1. CsOsO₄ (I4₁/a), 189Os Mössbauer spectroscopy: r²SCAN Mössbauer quadrupole coupling of osmium -9.11 mm/s, electric field gradient V_zz at Os -12.8 ×10²¹ V/m², asymmetry parameter η of the Os EFG tensor 0.00
2. AgCu2SbSe4 (I-42m), electrons: HSE06 + SOC thermoelectric power (TEP) at 900 K with doping of 1e+18 per cubic centimetre -117 uV/K, thermoelectric power (TEP) at 900 K with doping of 1e+19 per cubic centimetre -204 uV/K, thermoelectric power (TEP) at 900 K with doping of 1e+20 per cubic centimetre -162 uV/K
3. MgP2 (P43212): r²SCAN + SOC Seebeck coefficient S of the undoped material at 900 K -463 uV/K
4. La₅Al₂Ge (I4/mcm): r²SCAN asymmetry parameter η of the Al EFG tensor 0.33
5. WCo₂Ni (I4/mmm): r²SCAN (remark: The state that began with all its spins parallel has moments of quite other sizes, and lies 18 meV per spin above this order in r2SCAN, which is far less than in the model. So its spins don't follow the model, and none of these values can be relied on) Curie-Weiss temperature θ_CW -495 K
6. FeCuP (P4/nmm): r²SCAN + SOC Fe orbital magnetic moment (spin quantization axis along [110]) 0.028 μ_B, orbital moment per Fe atom (M ∥ c) 0.017 μ_B
7. Cu2HgGeTe2S2 (Fmm2): HSE06 + SOC relaxation-time-normalized electrical conductivity of the undoped crystal parallel to the a axis at 300 K 0.00052 ×10¹⁸ per Ω m s, relaxation-time-normalized electrical conductivity of the undoped crystal parallel to the a axis at 600 K 0.082 ×10¹⁸ per Ω m s, relaxation-time-normalized electrical conductivity of the undoped crystal parallel to the a axis at 900 K 0.66 ×10¹⁸ per Ω m s, undoped electrical conductivity over relaxation time along the b axis at 300 K 0.00040 ×10¹⁸ per Ω m s, undoped electrical conductivity over relaxation time along the b axis at 600 K 0.060 ×10¹⁸ per Ω m s, undoped electrical conductivity over relaxation time along the b axis at 900 K 0.45 ×10¹⁸ per Ω m s
8. Hf₂TlC MAX phase, p-type conduction: HSE06 + SOC thermoelectric power (TEP) at 600 K with doping of 1e+18 per cubic centimetre 5 uV/K, thermoelectric power (TEP) at 600 K with doping of 1e+19 per cubic centimetre 5 uV/K, thermoelectric power (TEP) at 600 K with doping of 1e+20 per cubic centimetre 5 uV/K
9. Ba₂ZrTaS₆ (P2₁/c), mobile electrons: r²SCAN + SOC (remark: The undoped crystal's own electrons and holes change the coefficient by 10 μV/K or more up to 10²¹ per cm³ at 300 K, up to 10²¹ at 600 K and up to 10²¹ at 900 K, and the second set's often at heavier doping and lower temperature too. Those values hang on the overlap, and on giving electrons and holes the same relaxation time. r2SCAN can close a real gap. HSE06 gives these bands no gap) thermoelectric power (TEP) at 300 K with doping of 1e+19 per cubic centimetre -9 uV/K, thermoelectric power (TEP) at 300 K with doping of 1e+20 per cubic centimetre -9 uV/K
10. CuAuAl₂ (Pmm2): r²SCAN electric field gradient V_zz at Au -14.8 ×10²¹ V/m², asymmetry parameter η of the Au EFG tensor 0.42
11. Ni₀.₁₂₅Zn₀.₈₇₅TiO₃ (R-3), random solid solution: r²SCAN+U E_mix 0.3 meV atom⁻¹, ΔH_mix/[x(1 − x)] 0.013 eV per shared site, net magnetic spin moment μ_spin 0.00 μB per atom
12. Cs2Hg2SnCl4 (I4/mmm): r²SCAN+rVV10 magnitude of the Hg quadrupole coupling constant 354 MHz, highest nuclear quadrupole resonance frequency of mercury 177 MHz